DFT results

In₂GaBAs₄ [I-4] | hybrid DFT (HSE06) | calculated VBM–CBM gap: 1.21 eV
ZnAl₂GeN₄ [Pmn2₁] | DFT (r2SCAN) | net magnetization: 0.00 Bohr magnetons per atom
Au8RuSb7F48 [P-1] | r2SCAN+rVV10 | compression modulus: 24 GPa
MgV₄O₈(0 1 1) surface [Imm2] | DFT (r2SCAN) | surface formation energy: 1.03 J m-2
CaY2O4 [Fd-3m], interstitial H | derived from the study of a defect (r2SCAN, against HSE06's band edges), and from the study of self-trapping (r2SCAN, with the carrier's self-interaction removed) | hole-to-proton replacement energy: -1.27 eV
NaHoO2 [R-3m] | DFT (r2SCAN) | compression modulus: 94 GPa
TiW₂B₄(1 1 2) surface [P4₂/mmc] | DFT (r2SCAN) | workfunction: 4.59 eV
Ni₃RhPt₂ [P2/m] | DFT (r2SCAN) | D_calc: 14.30 g/cm3 | energy above the lowest-energy combination of other phases: 26 meV atom⁻¹ | E_coh per atom: 5.20 eV atom⁻¹ | total DOS at the Fermi energy: 0.94 per eV per atom
Ba₃PO₂N₂H [Pnma] | DFT (r2SCAN) | modulus of rigidity (G): 35 GPa | Young's modulus of elasticity: 91 GPa
RbSc₄Zr₃N₈ [P6₃/mmc] | DFT (r2SCAN) | average volume per atom: 12.7 Å^3/atom
Ta₃Ir₄Ga [C2/m] | DFT (LDA) | compression modulus: 298 GPa
Cd₂Al₂O₅(1 1 0) surface [Ima2] | DFT (r2SCAN) | surface formation energy: 1.34 J m-2
MgRuAl₂(1 0 0) surface [Fm-3m] | DFT (r2SCAN) (remark: on (100), nearest to Ru) | r²SCAN barrier height Eb for dissociative chemisorption of gaseous H₂: 0.67 eV | H₂ dissociation TS energy (r2SCAN): 0.67 eV
Ca7Mn16BeAs16 [Pm] | DFT (r2SCAN) | maximum magnetic moment on an individual atom: 4.24 μB | magnetization: 0.00 T | energy gain of the FM state over the most stable alternative spin configuration: -321 meV per magnetic atom
RaSmCdPSe₂ [Pnma] | DD-r2SCANH (remark: 4f levels left out) | calculated VBM–CBM gap: 1.94 eV
Ca₂MgCrN₄ [I-4] | r2SCAN+rVV10 | E_form: -0.99 eV atom⁻¹
MgGa₂SiP₄ [I-4] | DFT (r2SCAN) | calculated VBM–CBM gap: 1.64 eV
Ca2Ta2C3 [C2/m] | DFT (r2SCAN) (remark: the magnetic order is undecided) | net magnetization: 0.06 Bohr magnetons per atom
Bi₃Al₅O₁₂(1 1 0) surface [Ia-3d] | DFT (r2SCAN) (remark: perhaps lowered by a distortion) | surface formation energy: 1.87 J m-2
BeTe [P63mc] | HSE06 with spin-orbit coupling | calculated VBM–CBM gap: 2.56 eV; vs expt.: BeTe (zinc blende, F-43m): band gap 2.8 eV (300 K, indirect, optical reflection)
K7LaRhTa7O24 [R3m] | DFT (r2SCAN) | net magnetization: 0.00 Bohr magnetons per atom
Sr₂GaV₂O₉ [P2₁/m] | r2SCAN+U | maximum magnetic moment on an individual atom: 0.74 μB | magnetization: 0.00 T | energy gain of the FM state over the most stable alternative spin configuration: -2 meV per magnetic atom
SrZr₂CN₂ [P-3m1] | DFT (r2SCAN) | D_calc: 6.10 g/cm3 | energy above the lowest-energy combination of other phases: 33 meV atom⁻¹ | E_coh per atom: 6.41 eV atom⁻¹ | total DOS at the Fermi energy: 0.09 per eV per atom
ordered CdSe₀.₇₅S₀.₂₅ [P-43m] | DFT (r2SCAN) | E_form: -0.77 eV atom⁻¹